Calculated properties

HSE06 with r²SCAN's spin-orbit shift run on PtTeSe on Sb2Te3 finished: calculated band gap of Sb2Te3 = 0.718 eV, calculated band gap of PtTeSe = 1.131 eV
HSE06 with r²SCAN's spin-orbit shift run on vertical CdI2/MoS2 heterostructure of monolayers finished: calculated band gap of MoS2 = 2.074 eV, calculated band gap of CdI2 = 3.116 eV